HSE06 on r²SCAN geometries gives an O atom (bonded to 3 Ga; 2.97 Å from the defect) at an O vacancy holding one H (charge +1; as H on metal; the missing O was bonded to 3 Ga; nearest metals Ga at 1.7 Å, Ga at 1.9 Å, Ga at 2.8 Å, Ga at 2.9 Å and Ga at 3.2 Å) in amorphous Ga2O3 (remark: such values missed their lab check; a learned potential made the glass) a nuclear quadrupole coupling constant C_Q of ¹⁷O of 6.43 MHz.